Computed values

- Cu2CdSiS4 (space group Pmn21), Rh substituting for Cd, 1 in 4: DD-r2SCANH calculated electronic gap between occupied and empty levels 0.909 eV, net spin magnetic moment per cell 1 Bohr magnetons, highest spin magnetic moment among all atomic sites 0.744 Bohr magnetons
- ZnSn3Mg2O6 (space group Pm), neutral vacant magnesium site (VMg) (site 2 of 2), 24-atom host supercell: DFT (LDA) calculated electronic gap between occupied and empty levels 0.646 eV
- Al4GaP2As3 (space group R3m), cadmium replacing gallium (CdGa), site fraction 1/4: DD-PBE0 calculated electronic gap between occupied and empty levels 0.000 eV
- 2H-copper aluminum dioxide (space group P6_3/mmc), bromine replacing oxygen (BrO), site fraction 1/16: DD-r2SCANH calculated electronic gap between occupied and empty levels 0.000 eV
- BaLaNiBiO6 (space group Cm), Mo substituting for Bi, 1 in 4: DFT-PBEsol calculated electronic gap between occupied and empty levels 0.018 eV
- CuGd2S2Te2O14 (space group P-1): DD-RSH-CAM calculated electronic gap between occupied and empty levels 6.931 eV, highest spin magnetic moment among all atomic sites 6.984 Bohr magnetons
- In3PAs2 (space group P3m1), neutral In vacancy (site 3 of 6), 48-atom cell: HISS (remark: doubtful: the moment doesn't fit the electron count, so bands are partly filled on this k-mesh) calculated electronic gap between occupied and empty levels 0.000 eV, net spin magnetic moment per cell 2 Bohr magnetons, highest spin magnetic moment among all atomic sites 0.282 Bohr magnetons
- Pb4SnS3Se2 (space group Imm2): AM05 calculated electronic gap between occupied and empty levels 0.137 eV
- cupric molybdate (CuMoO4) (space group Cmcm): hybrid DFT (HSE06) calculated electronic gap between occupied and empty levels 3.504 eV, highest spin magnetic moment among all atomic sites 0.786 Bohr magnetons
- LiScSi2O6 (space group C2/c), N substituting for O (4-fold site), 1 in 24: r2SCAN0 calculated electronic gap between occupied and empty levels 4.337 eV, net spin magnetic moment per cell 1 Bohr magnetons, highest spin magnetic moment among all atomic sites 0.620 Bohr magnetons
- GaCuPdO4 (space group Imma), neutral copper-on-palladium antisite (CuPd), 28-atom host supercell: MS-B86bl calculated electronic gap between occupied and empty levels 0.000 eV
- Hg2SnSiAs4 (space group I-4), Al substituting for Hg (site 2 of 2), 1 in 8: DFT-PBEsol calculated electronic gap between occupied and empty levels 0.000 eV
- chalcopyrite copper aluminum selenide, iron replacing copper (FeCu), site fraction 1/8: hybrid DFT (HSE06) calculated electronic gap between occupied and empty levels 1.299 eV, net spin magnetic moment per cell 3 Bohr magnetons, highest spin magnetic moment among all atomic sites 2.780 Bohr magnetons
- Al2B6N5P3 (space group P3m1): PBEsol+SOC calculated electronic gap between occupied and empty levels 0.107 eV
- In5Ga3Sb8 (space group P1): hybrid DFT (HSE06) calculated electronic gap between occupied and empty levels 0.164 eV
- Cd3InAlO6 (space group R3m), neutral H interstitial, 33-atom cell: DFT (LDA) calculated electronic gap between occupied and empty levels 0.000 eV
- PtCuF6 (space group P-1), antimony replacing copper (SbCu) (site 1 of 2), site fraction 1/6: PBEsol+U calculated electronic gap between occupied and empty levels 0.000 eV
- tantalum monophosphide (TaP) (space group I4_1md), manganese replacing tantalum (MnTa), 25% Mn doping: HISS (remark: doubtful: the moment doesn't fit the electron count, so bands are partly filled on this k-mesh) calculated electronic gap between occupied and empty levels 0.000 eV, net spin magnetic moment per cell 2.593 Bohr magnetons, highest spin magnetic moment among all atomic sites 4.043 Bohr magnetons
- GaZn2AgO4 (space group I-42m), neutral gallium-on-silver antisite (GaAg), 32-atom host supercell: DFT (r2SCAN) calculated electronic gap between occupied and empty levels 0.000 eV
- BeZnGe2As4 (space group I-42m), Se substituting for As, 1 in 16: DFT (LDA) calculated electronic gap between occupied and empty levels 0.000 eV
- Hg3CdSe3Te (space group R3m), iodine replacing tellurium (ITe), site fraction 1/4: PBEsol+D3(BJ) calculated electronic gap between occupied and empty levels 0.000 eV
- MnS (space group I-4m2), Fe substituting for Mn, 1 in 16: HSE12 calculated electronic gap between occupied and empty levels 3.883 eV, net spin magnetic moment per cell 1 Bohr magnetons, highest spin magnetic moment among all atomic sites 4.488 Bohr magnetons
- reidite (zirconium(IV) silicate), arsenic replacing silicon (AsSi), site fraction 1/4: DD-r2SCANH calculated electronic gap between occupied and empty levels 2.821 eV, net spin magnetic moment per cell 1 Bohr magnetons, highest spin magnetic moment among all atomic sites 0.195 Bohr magnetons
- 2H-indium monoarsenide, palladium replacing indium (PdIn), 5.56% Pd doping: DFT (r2SCAN) calculated electronic gap between occupied and empty levels 0.000 eV